Simulation summary

At the GGA-PBEsol level, Ru incorporated on the Ta sublattice (Ru_{Ta}) in TaNbO₅ [Pm, No. 6] (under +2.4% of biaxial strain in the (001) plane (on the ordered crystal's own axes), 1 in 4) shows a substitution energy E_sub of 7.83 eV.

According to rev-vdW-DF2, a free-standing 2D crystal of WMoTe₄ [C2/m, No. 12] (1 layer) has a conduction band minimum below the vacuum level of 3.89 eV.

At the r²SCAN level, Bi incorporated on the Sb sublattice (Bi_{Sb}) (site 1 of 3) in In₂AsSb [P3m1, No. 156] (1 in 9) shows a substitution energy E_sub of 0.44 eV.

According to GGA-PBEsol, Pd incorporated on the Co sublattice (Pd_{Co}) in CoCuSi₂ [Pmc2₁, No. 26] (1 in 8) has a substitution energy E_sub of 0.45 eV.

At the HSE06@PBE level, a (112̄0) slab of MgZnO₂ (about 8 Å thick ({110} on the underlying cubic axes), with Hg for the outermost Zn) shows an ionisation energy of 6.27 eV.

At the HSE level, a neutral Ge antisite on the Si site (Ge_{Si}) (site 12 of 13) in Ge₃Si₁₃ [Pm, No. 6] (32-atom cell) shows a calculated largest Eg near the Fermi energy of 1.185 eV and a calculated HOMO-LUMO gap of 1.185 eV.

At the r²SCAN+D4 level, the (10-10) surface of In6AsP2Sb3 [P31m] (20.1 Å film) (remark: doubtful: it includes the strain energy of another functional's geometry) shows a surface energy of 0.46 J m⁻².

At the WC level, a neutral O interstitial (Oᵢ) in CuAu-type NaBi (32-atom cell, Bi-rich) (remark: doubtful: it includes the strain energy of another functional's geometry) shows a ΔEf of -2.14 eV.

According to HSE06@PBE, the (100) facet of hafnium germanate (HfGeO₄) [I4̄m2, No. 119] (3.9 Å film) has a calculated band gap of 4.75 eV.

At the r²SCAN level, MgNi₂O₄ [I4₁/a, No. 88] shows a largest on-site spin moment of 0.859 Bohr magnetons.

At the GGA-PBEsol level, BaSrZrTiO6 [Pmm2] shows an electron effective mass of 0.62 m_e.

According to PET-OMAD-S (machine-learned potential), Ru₂GaP [P2₁, No. 4] has a lowest ω_opt(Γ) (< 0 if imaginary) of 127.5 cm^-1.